Within r2SCAN+U shifted to the HSE06 gap, RbFe(SO4)2 in P-3 is found to have a long-wavelength limit of the optical refractive index n∞ of 1.68, an ε_inf of 2.82, a refractive index at 589 nm of 1.72, a long-wavelength Δn of 0.005, an optical anisotropy Δn (589 nm) of 0.004 and a νd of 20.
Within r²SCAN, Ti8FeGa2 in Immm is found to have a product of resistivity and electron mean free path along the least favourable axis of 59.1 ×10⁻¹⁶ Ω m².